At the HSE06 level, a near-interface arsenic vacancy in the Al$_{2}$O$_{3}$/Ga-terminated GaAs(001) stack (GaAs side, 1.7 Å from interface 1, i.e. the upper (001) face of GaAs with cation termination meeting Al$_{2}$O$_{3}$) (remark: one site in one model; a metastable level; includes a wider rearrangement of the stack; this method missed its lab check) shows an E$_{t}$ − E$_{v}$ (+3/+2), GaAs of 0.23 eV, an E$_{t}$ − E$_{v}$ (+1/0), GaAs of 0.92 eV and an E$_{t}$ − E$_{v}$ (0/-1), GaAs of 0.91 eV.